Computed values

With HSE06 on r2SCAN geometries, we obtain for a Ga atom (bonded to 4 O; 3.27 Å from the defect) at an O vacancy holding one H (charge +1; as H on metal; the missing O was bonded to 2 Ga and 1 Zn; nearest metals Ga at 1.8 Å, Ga at 2.0 Å, Zn at 2.7 Å, Zn at 2.9 Å and Zn at 3.2 Å) in amorphous InGaZnO4 cooled from the melt at 3 K/ps (remark: such values missed their lab check; a learned potential made the glass) a ⁷¹Ga QCC (C_Q) of 15.3 MHz.

With r2SCAN meta-GGA, we obtain for a Ga atom (with a share of the trapped electrons; neighbours O at 1.87, 1.87 and 1.98 Å; nearest metal Ga at 2.60 Å; 1.51 Å from the defect) at an O vacancy (charge 0; the missing O was bonded to 2 Ga and 1 Zn; nearest metals Ga at 1.5 Å, Ga at 1.7 Å, Zn at 2.2 Å, Ga at 3.2 Å and Ga at 3.3 Å) in a-GaZnO (Ga:Zn = 2:1) (remark: such values missed their lab check; a learned potential made the glass) a ⁷¹Ga QCC (C_Q) of 18.2 MHz and a η (EFG) of 0.74.